tetragonal Ba-Ag-Au-Zn compound Ba2AgAu4Zn3 in P-4m2
functional: DFT-r2SCAN
elastic constant C11: 93.2 GPa
elastic constant C12: 41.5 GPa
elastic constant C13: 59.3 GPa
elastic constant C33: 85.8 GPa
elastic constant C44: 21.2 GPa
elastic constant C66: 7.6 GPa

orthorhombic rubidium manganese selenide Rb2Mn3Se4 in Ibam
functional: r2SCAN+rVV10
elastic constant C11: 50.1 GPa
elastic constant C12: 19.8 GPa
elastic constant C13: 15.1 GPa
elastic constant C22: 50.6 GPa
elastic constant C23: 18.8 GPa
elastic constant C33: 45.0 GPa

hexagonal scandium gold silicide ScAuSi in P6_3mc
functional: DFT-r2SCAN
elastic constant C11: 225 GPa
elastic constant C12: 117 GPa
elastic constant C13: 68.3 GPa
elastic constant C33: 174 GPa
elastic constant C44: 73.1 GPa

monoclinic La6SbAs3P2 in C2/m
functional: r2SCAN+rVV10
elastic constant C11: 155 GPa
elastic constant C12: 26.1 GPa
elastic constant C13: 29.7 GPa
elastic constant C22: 124 GPa
elastic constant C23: 60.4 GPa
elastic constant C33: 121 GPa

orthorhombic strontium rhodium boride Sr3Rh8B6 in Fmmm
functional: DFT-r2SCAN
elastic constant C11: 328 GPa
elastic constant C12: 99.7 GPa
elastic constant C13: 98.3 GPa
elastic constant C22: 268 GPa
elastic constant C23: 115 GPa
elastic constant C33: 352 GPa

hexagonal calcium carbide CaC6 in P6_3/mmc
functional: DFT-r2SCAN
elastic constant C11: 757 GPa
elastic constant C12: 84.0 GPa
elastic constant C13: 37.0 GPa
elastic constant C33: 144 GPa
elastic constant C44: 21.6 GPa

hexagonal Ce-Ni-Zn compound CeNiZn in P-62m
functional: DFT-r2SCAN
elastic constant C11: 116 GPa
elastic constant C12: 54.3 GPa
elastic constant C13: 81.1 GPa
elastic constant C33: 126 GPa
elastic constant C44: 44.6 GPa

KSnAsS5 in Pbam
functional: r2SCAN+rVV10
elastic constant C11: 29.5 GPa
elastic constant C12: 16.1 GPa
elastic constant C13: 9.0 GPa
elastic constant C22: 32.4 GPa
elastic constant C23: 10.5 GPa
elastic constant C33: 62.9 GPa